Computed values

Within LAK on r2SCAN geometries, SiGe:C (F-43m, [C] = 1.5×10²¹ cm⁻³, 6.25% of the Ge sublattice) (chemically ordered alloy, periodic neutral impurities, r2SCAN lattice of the undoped host, spin-orbit coupling neglected) (remark: not checked against measurements; other states lie between the host-like edges) is found to have a calculated Eg between filled and empty bands (doped supercell, sampled k-points) of 0.944 eV.
Within PBEsol + Landauer transport, the hcp-Zr (21-33) twin GB (remark: the same calculation in r2SCAN missed its lab check; may depend on the cell's size) is found to have a specific resistance of 2.49 fΩ m², an average electron reflection coefficient of 57.7 % and an areal Landauer conductance of 0.2320 ×10¹⁵ S/m².
Within HISS, V(Ga) in beta-Ga2O3 (C2/m) (at the Ga site with 4 O neighbors (average distance 1.84 Å), spin moment 2 μB in the -1 charge state and 1 μB in the -2 charge state, with the -1 charge state in a metastable structure) (remark: one charge is never the lowest (negative U); the host also self-traps holes; such barriers missed their lab check, and real ones can be far lower) is found to have a non-radiative hole-capture barrier by Marcus theory, starting from charge state -2 of 0.07 eV.
Within hybrid DFT (HSE06), interstitial C next to interstitial H in 4H-SiC (P63mc) (in its lowest form at each charge) (remark: not checked against measurements) is found to have a trap level Et − Ev (0/−) of 2.60 eV, a shift per unit pressure of the (0/-1) defect level measured from the valence band edge, ET − EV of -5 meV/GPa and a pressure coefficient of the (0/-1) transition level relative to the conduction band, as depth below the CBM of 7 meV/GPa.
self-trapped holes (a peroxide at charge +2) in amorphous In-Ga-Zn oxide (In:Ga:Zn = 2:1:3) (on atoms within a few Å of an O site at the top of the valence band, originally bonded to Zn at 1.93 Å, In at 2.04 Å, In at 2.07 Å) was studied in DFT (r2SCAN) (remark: a learned potential made the glass; not checked against measurements, and a related check on crystals missed; a single hole may be bound too weakly; one site in one model), where its trap depth Ec − Et (+/0) equals 1.15 eV and its trap level Et − Ev (+/0) equals 0.04 eV.
A Si atom (in SiH; bonded to H, and to 3 Ir of the surface) of reacted SiH3 (split into SiH (on Ir) and 2 × H (on Ir)) on clean Ir(111) surface (adsorbed at an areal density of 0.98/nm²) was studied in r2SCAN ΔSCF on r2SCAN+rVV10 geometries (remark: not checked against measurements; other products may be lower), where its Si 2p3/2 binding energy shift relative to Si bonded to 4 H in gas-phase SiH4, with the work function of the adsorbate-free surface added equals -1.76 eV, its initial-state (IS) shift of the Si 2p3/2 core-electron binding energy from that of Si attached to 4 H in gaseous SiH4, corrected by adding the adsorbate-free surface's work function equals 2.03 eV and its core-hole screening part of ΔEB(Si 2p3/2) relative to Si coordinated by 4 H in SiH4(g), with the adsorbate-free work function Φ added equals -3.79 eV.
the gas-phase ion-pair formation e⁻ + NbMe5 → NbMe4⁺ + CH3⁻ + e⁻ was studied in B2GP-PLYP-D3(BJ)//ωB97X-D3(BJ) (remark: not checked against measurements), where its thermochemical onset at 0 K equals 8.09 eV.
Within rev-vdW-DF2, the surface reaction CCHCHCH(O)CC_ads → CCHCHCHO_ads + C2_ads over Mo(321) (remark: this method missed its lab check; the barrier may be too low, as DFT didn't follow the whole path) is found to have an ETS − EIS, with the adsorbed reactant as initial state of 0.50 eV.